Simulation summary

Task: estimate the PET-OMAD-S (machine-learned potential) result for TaAl intermetallic (Cmmm) (remark: doubtful: it relaxed to a cell whose proportions differ from the given one's by over 8%; without LO-TO splitting).
Answer: highest Γ-point phonon frequency 310 cm-1

Task: estimate the DFT (LDA) result for Sn2GeSi5 (Cm) (remark: without LO-TO splitting).
Answer: highest Γ-point phonon frequency 455 cm-1

Task: estimate the r2SCAN+D3(BJ) result for SnF2Br2 (Cmmm) (remark: without LO-TO splitting).
Answer: highest Γ-point phonon frequency 433 cm-1

Q: What does DFT (LDA) give for MgCdPI (P3m1) (+1% (0001) biaxial strain) (remark: without LO-TO splitting)?
A: The highest Γ-point phonon frequency is 398 cm-1.